orthorhombic B1 Bi1 Ga3 P3 (Amm2, no. 38) by PET-OMat-S (machine-learned potential) -> volume per atom 21.0 Å^3/atom